DFT results

formula, symmetry, method, remark, result
strontium zincate, R-3m, vdW-DF2, -, directionally averaged hole effective mass (harmonic mean) 1.432 m₀; VRH shear modulus G 17.25 GPa; Hill Young's modulus EH 47.39 GPa; C11 86.15 GPa; C12 36.53 GPa
C10H18Br2N4Te2Sn, P-1, rVV10, doubtful, directionally averaged hole effective mass (harmonic mean) 2.462 m₀